formula & symmetry & case & theory & remark & result & measured \\
\hline
monoclinic HfAgRbTe₃ & No. 11 & (001) facet, thickness t = 10.0 Å & HSE06 & - & E_vac − E_VBM 5.5 eV & - \\
tetragonal Cu₂Sc₂Sr₃O₅S₂ & No. 139 & As_S defect, sublattice concentration 1/4 & PBEsol & - & unit-cell parameter a 4.045 Å; c 25.93 Å; average bond length at the dopant site (4 nearest neighbors) 2.426 Å; volume change per atom 1.663 % & - \\
zinc-blende AlP & No. 216 & (110) facet, thickness t = 5.8 Å & HSE06 & - & calculated band-gap energy 1.1 eV & bulk AlP (zincblende, F-43m): band gap = 2.45 eV (298 K, indirect) \\
ilmenite-type SnCdO₃ & - & (0001) facet, thickness t = 15.0 Å & vdW-DF2 & doubtful: it includes the strain energy of another functional's geometry & surface formation energy 0.8 J/m^2 & - \\
hexagonal Al₆ThLu & No. 187 & (112̄0) facet, thickness t = 15.7 Å & r²SCAN & - & density of states N(E) averaged over approximately E_F ± 0.2 eV 0.414 states/eV per atom & - \\
monoclinic Ti₃F₆Br₄Cl₂ & No. 12 & - & PBE+D3(BJ) & doubtful & ε_s 18 & - \\
orthorhombic Pt₅PdGe₃ & No. 38 & (010) facet, thickness t = 5.9 Å & PBEsol & - & density of states N(E) averaged over approximately E_F ± 0.2 eV 0.405 states/eV per atom & - \\
orthorhombic W₂Si₃Ge & No. 38 & - & SevenNet-0 (machine-learned potential) & - & bulk modulus B 192 GPa & - \\
monoclinic Hg₂GeSe₄ & No. 5 & - & PBE & - & unit-cell parameter a 8.232 Å; b-axis lattice constant 11.69 Å; c 5.819 Å; mass density 6.621 g/cc; mean NN distance 2.503 Å; mean Hg–neighbor distance (4 nearest neighbors) 2.727 Å & Hg2GeSe4 (tetragonal, low-temperature modification, I-4): density = 7.179 g/cm³ (calculated from X-ray cell) \\
tetragonal CaSrPCl & No. 123 & (110) facet, thickness t = 12.1 Å & PBEsol+D3(BJ) & - & electron affinity χ 2.7 eV & - \\
GaAlPSb & R3m & - & PBEsol & doubtful: it includes the strain energy of another functional's geometry & E_f -0.3 eV per atom & - \\
trigonal AlInN₂ & No. 156 & (112̄0) facet, thickness t = 8.3 Å & PBEsol & - & electron affinity χ 4.5 eV & - \\
monoclinic In₃Se₂S & No. 8 & two-dimensional structure, 2L & PBE+D3(BJ) & - & E_vac − E_VBM 5.8 eV & - \\
ZrSnHf2Si4O16 & Immm & - & PBE & - & m_e* 0.62 m0 & - \\
Ga8Te3Se3S2 & P3m1 & neutral Te vacancy (site 1 of 3), 48-atom cell, from the pure elements & PBE+D3(BJ) & - & E_f 1.5 eV & - \\
tetragonal Ba₂K₅Sb₃ & No. 139 & (100) facet, thickness t = 8.7 Å & PBEsol & - & mean NN distance 3.493 Å; slab thickness between the outermost nuclei 6.372 Å; shortest interatomic distance 3.407 Å & - \\